First-principles data

tetragonal Cr$_4$ZrN$_5$ [I4/m], (001)-oriented surface
functional: r2SCAN meta-GGA
E$_{surf}$: 1.26 J/m²

NaCrTiO4 [P21/c], (010) surface
functional: r2SCAN meta-GGA
E$_{surf}$: 1.02 J/m²

orthorhombic CoGa$_2$Al [Cmcm], (111)-oriented surface
functional: r2SCAN meta-GGA
E$_{surf}$: 1.25 J/m²

trigonal HgSb$_2$O$_6$ [P$\bar{3}$1m], (0001)-oriented surface
functional: r2SCAN meta-GGA
E$_{surf}$: 0.57 J/m²

tetragonal Al$_4$GeSiTe$_2$ [I$\bar{4}$2m], (102)-oriented surface
functional: r2SCAN+rVV10
E$_{surf}$: 0.82 J/m²

tetragonal FePt$_4$ [I4/m], (231)-oriented surface
functional: r2SCAN meta-GGA
E$_{surf}$: 1.82 J/m²

rhombohedral ZnScAlO$_4$ [R3m], (10$\bar{1}$1)-oriented surface
functional: r2SCAN meta-GGA
E$_{surf}$: 1.27 J/m²

Mg9Zn10SnTe20 [I-4], (110) surface
functional: r2SCAN meta-GGA
remark: perhaps lowered by a distortion
E$_{surf}$: 0.42 J/m²

trigonal Ni$_4$Ta$_2$O$_9$ [P$\bar{3}$c1], (0001)-oriented surface
functional: r2SCAN meta-GGA
E$_{surf}$: 1.18 J/m²

orthorhombic CsSrBr$_3$ [Pnma], (100)-oriented surface
functional: r2SCAN meta-GGA
E$_{surf}$: 0.24 J/m²

orthorhombic Zr$_3$Ru$_2$OsB$_3$ [Pmma], (311)-oriented surface
functional: r2SCAN meta-GGA
E$_{surf}$: 2.64 J/m²

monoclinic Bi$_5$Ru$_2$O$_{12}$ [C2/m], (10$\bar{1}$)-oriented surface
functional: r2SCAN meta-GGA
E$_{surf}$: 0.36 J/m²

monoclinic TbLu$_3$Fe$_4$Si$_8$ [Pm], (010)-oriented surface, NSP calculation
functional: r2SCAN meta-GGA
E$_{surf}$: 1.72 J/m²

Ta2O5 [Fm-3m], (100) surface
functional: r2SCAN meta-GGA
E$_{surf}$: 0.91 J/m²

tetragonal Sr$_4$Hf$_3$O$_{10}$ [I4/mmm], (001)-oriented surface
functional: r2SCAN meta-GGA
E$_{surf}$: 0.92 J/m²

trigonal Ta$_7$N$_9$ [P321], (11$\bar{2}$3)-oriented surface
functional: r2SCAN meta-GGA
E$_{surf}$: 2.05 J/m²

tetragonal La$_4$YON$_4$ [I4/m], (310)-oriented surface
functional: r2SCAN+rVV10
E$_{surf}$: 0.99 J/m²

NbZnGaAl [I-4m2], (101) surface
functional: r2SCAN meta-GGA
E$_{surf}$: 1.83 J/m²

monoclinic Ca$_5$Mg$_4$V$_6$O$_{24}$ [C2], (120)-oriented surface
functional: r2SCAN meta-GGA
remark: may be polar
E$_{surf}$: 0.86 J/m²

monoclinic Ca$_9$Ge$_2$S$_8$ [Cm], (80$\bar{1}$)-oriented surface
functional: r2SCAN meta-GGA
remark: may be polar
E$_{surf}$: 0.50 J/m²

tetragonal Ba$_2$InBi$_2$F [P4$_2$/mcm], (100)-oriented surface
functional: r2SCAN+rVV10
remark: may be polar
E$_{surf}$: 0.65 J/m²

(101)-oriented VReSi4 surface [P2_1/m, No. 11]
functional: r2SCAN meta-GGA
E$_{surf}$: 2.22 J/m²

TiCoZn2 [I4/mmm], (312) surface
functional: r2SCAN meta-GGA
E$_{surf}$: 1.68 J/m²

rhombohedral AgTaO$_3$ [R$\bar{3}$c], (02$\bar{2}$1)-oriented surface
functional: r2SCAN meta-GGA
E$_{surf}$: 1.00 J/m²

cubic Li$_8$Co$_7$IrC$_{32}$O$_{32}$ [P$\bar{4}$3m], (100)-oriented surface, NSP calculation
functional: r2SCAN meta-GGA
E$_{surf}$: 0.20 J/m²

Ag2CdSiTeSe3 [Cm], (001) surface
functional: r2SCAN meta-GGA
E$_{surf}$: 0.24 J/m²

orthorhombic Cd$_6$GeTe$_8$ [Imm2], (101)-oriented surface
functional: r2SCAN+rVV10
E$_{surf}$: 0.33 J/m²

tetragonal HfVO$_4$F [P4/n], (001)-oriented surface
functional: r2SCAN+rVV10
E$_{surf}$: 0.51 J/m²

trigonal NaLuF$_4$ [P3], (2$\bar{1}$$\bar{1}$1)-oriented surface
functional: r2SCAN meta-GGA
E$_{surf}$: 0.76 J/m²

orthorhombic Sc$_2$CuAs [Pmmn], (111)-oriented surface
functional: r2SCAN meta-GGA
E$_{surf}$: 0.95 J/m²

tetragonal W$_4$ReB$_2$P [I4/mcm], (102)-oriented surface
functional: r2SCAN meta-GGA
E$_{surf}$: 2.32 J/m²

stannite copper zinc germanium sulfide(001) surface
functional: r2SCAN meta-GGA
E$_{surf}$: 0.49 J/m²